1. tetragonal AlAg4Au5(110) surface (P4/mmm, No. 123), film 6.2 angstroms in thickness: HSE06 (remark: doubtful: it includes the strain energy of another functional's geometry) surface energy 0.91 J m⁻²
2. tetragonal AuPtW(100) surface (P4/nmm, No. 129), film 9.7 angstroms in thickness: vdW-DF3-opt2 (remark: doubtful: it includes the strain energy of another functional's geometry) surface energy 2.39 J m⁻²
3. InAuZrTe3 (P21/m): PBEsol shear modulus (VRH average) 16.86 GPa, VRH Young's modulus 43.46 GPa, ν (Hill average) 0.289, aggregate compressional wave velocity VP 2.683 km/s, polycrystalline transverse sound velocity 1.462 km/s, Debye temperature derived from elastic moduli 160.7 K
4. monoclinic V2Ti3C5(010) surface (C2/m, No. 12), film 4.2 angstroms in thickness: v2-sregTM theoretical band gap Eg 0.00 eV
5. tetragonal Au2Nb (I4/mmm, No. 139): PBEsol+DMFT largest screened d-shell local moment in the paramagnetic phase 0.140 μB, largest instantaneous d-shell magnetic moment 1.767 μB, ratio of the quasiparticle effective mass to the band mass 1.102
6. tetragonal Ga4ZnMg5 (P4/mmm, No. 123): LDA (remark: doubtful: it includes the strain energy of another functional's geometry) formation energy per atom -0.11 eV atom⁻¹
7. monoclinic PtPd3O2Cl4 (C2/m, No. 12): BLYP theoretical band gap Eg 0.59 eV
8. Ti2Ru3Ir3Al4 (Imm2): r²SCAN lattice parameter along the a axis 4.243 Å, cell length b 4.267 Å, lattice constant c 18.18 Å
9. MoSSe, Sb substituting for Se in a sheet, 1 in 12: HSE06 (remark: doubtful) VBM depth below vacuum 5.83 eV
10. tetragonal Au3MnTi4 (P4/mmm, No. 123), Zr substitutional on Ti (13-fold site), 12.5% Zr doping: PBEsol density of states N(E) averaged over approximately EF ± 0.4 eV 0.983 states/eV per atom, electron spin polarization in an energy window around EF 0.83 %, maximum atom-resolved spin moment 0.462 μB
11. orthorhombic Rh2Ta(010) surface (Cmmm, No. 65), film 17.9 angstroms in thickness: r²SCAN surface energy 2.81 J m⁻²
12. tetragonal Np2SO (P4/mmm, No. 123): PBEsol ν (Hill average) 0.254, aggregate compressional wave velocity VP 4.319 km/s, polycrystalline transverse sound velocity 2.479 km/s, Debye temperature derived from elastic moduli 319.5 K